Calculated properties

Crystal	Symmetry	System	Functional	Remark	Result
α-TeO₂	P4₁2₁2, no. 92	Br_{O} center, 1 in every 16 substituted	DFT (r2SCAN)	-	total spin moment per cell 1 Bohr magnetons
rhombohedral MgLa₂GeO₆	R3̄, no. 148	Al_{Ge} center, 1 in every 4 substituted	optB86b-vdW	-	total spin moment per cell 0.991 Bohr magnetons; max. atomic spin moment ms 0.054 Bohr magnetons
tetragonal KAg₂VO₄	I4̄2m, no. 121	neutral Vac_{V} center, 32 atoms/cell	DFT (r2SCAN)	doubtful: the moment doesn't fit the electron count, so bands are partly filled on this k-mesh	total spin moment per cell 4.332 Bohr magnetons; max. atomic spin moment ms 0.749 Bohr magnetons
monoclinic MgMoF₅	C2/c, no. 15	neutral V_{F} center (site 1 of 3), 28 atoms/cell	DFT (r2SCAN)	not the ground state; doubtful: the run may have ended in a false, metastable or unconverged electronic or spin state	total spin moment per cell 11 Bohr magnetons
orthorhombic SrO₂	Cmcm, no. 63	In_{Sr} center, 1 in every 12 substituted	DFT (r2SCAN)	-	total spin moment per cell 1 Bohr magnetons; max. atomic spin moment ms 0.300 Bohr magnetons
CsTlO2	R-3m	neutral Cs vacancy, 28-atom cell	DFT (PBEsol)	-	total spin moment per cell 0.999 Bohr magnetons; max. atomic spin moment ms 0.071 Bohr magnetons
rhombohedral CdCrF₆	R3̄, no. 148	Bi_{Cd} center, 1 in every 4 substituted	r²SCAN+rVV10	-	total spin moment per cell 9 Bohr magnetons; max. atomic spin moment ms 1.995 Bohr magnetons
RaSrHfSnO6	F-43m	Nb substituting for Hf, 1 in 4	DFT (PBEsol)	doubtful: the cell isn't fully relaxed	total spin moment per cell 0.998 Bohr magnetons; max. atomic spin moment ms 0.696 Bohr magnetons
monoclinic BaTi₂AlO₆	Cm, no. 8	neutral V_{Ti} center (6-fold site), 30 atoms/cell	DFT (r2SCAN)	-	total spin moment per cell 1 Bohr magnetons
CsCr5S8	C2/m	Cl substituting for S (site 1 of 4), 6.25% Cl	DFT (PBEsol)	not the ground state; doubtful: the moment doesn't fit the electron count, so bands are partly filled on this k-mesh	total spin moment per cell 29.23 Bohr magnetons; max. atomic spin moment ms 2.719 Bohr magnetons
hexagonal GaP	-	Se_{Ga} center, 1 in every 24 substituted	mBEEF	-	total spin moment per cell 1 Bohr magnetons; max. atomic spin moment ms 0.223 Bohr magnetons
tetragonal NiAlS₂	I4̄2d, no. 122	neutral Liᵢ center, 32 atoms/cell	hybrid DFT (HSE06)	-	total spin moment per cell 7 Bohr magnetons; max. atomic spin moment ms 0.950 Bohr magnetons
zinc blende ZnS	-	Rh_{Zn} center, Rh doping level: 12.5%	PBEsol+SOC	doubtful: the moment doesn't fit the electron count, so bands are partly filled on this k-mesh	total spin moment per cell 1.435 Bohr magnetons; max. atomic spin moment ms 0.847 Bohr magnetons; largest orbital moment magnitude on any atom 0.142 Bohr magnetons
tetragonal HgZnSn₂Sb₄	I4̄, no. 82	Fe_{Sn} center (site 2 of 2), 1 in every 8 substituted	DFT (PBEsol)	doubtful: the moment doesn't fit the electron count, so bands are partly filled on this k-mesh	total spin moment per cell 2.73 Bohr magnetons; max. atomic spin moment ms 2.305 Bohr magnetons
trigonal RbCaVCl₆	P312, no. 149	neutral Caᵢ center, 27 atoms/cell	Hartree-Fock	-	total spin moment per cell 8 Bohr magnetons; max. atomic spin moment ms 2.495 Bohr magnetons
trigonal Fe₂Si₃	P3̄m1, no. 164	neutral V_{Si} center (6-fold site), 30 atoms/cell	DFT (PBEsol)	doubtful	total spin moment per cell 3.05 Bohr magnetons